Calculated properties

[rev-vdW-DF2] amorphous SiO2 surface carrying 4.1 × 10¹⁴ OH/cm², band of the Hf-N stretch of N bonded to two C and Hf (mixed with the rock of CH3 bonded to N; symmetric N-C stretch of CH3 bonded to N; the higher in wavenumber of 2 such; one mode per cell) at the reacting site before the step O-H* + O-Hf(C5H5)(NMe2)2* → (O)2Hf(C5H5)(NMe2)* + HNMe2 (earlier: HfCp(NMe2)3 binds at O-H and loses NMe2 as HNMe2), 1.5 nm² surface cell (remark: not checked against measurements; one small patch, and a learned potential made the glass): out-of-plane IR intensity per cell = 0.6 km/mol